Simulation summary

MnNi$_4$ (I4/m); r2SCAN, Reuss's bound at 300 K; Reuss bulk modulus K$_R$ at room temperature (r2SCAN) 178.0 GPa